Calculated properties

DFT-r2SCAN predicts that BaMo2O5(SeO3)2 (Cmc21) has an electron density-of-states effective mass of 3.5 m₀, a Nc at room temperature of 1.6e+20 cm^-3, an E_CB2 − E_CB1 of 0.02 eV, a mh* of 6.9 m₀, a density of states effective mass of holes of 6.2 m₀ and an effective density of states for holes at room temperature of 3.9e+20 cm^-3.

DFT-r2SCAN gives intermetallic Ti5TaIn2 (I4/mmm) a volume scaling exponent of the magnetic moment of 3.51 and a bulk modulus B of 114 GPa.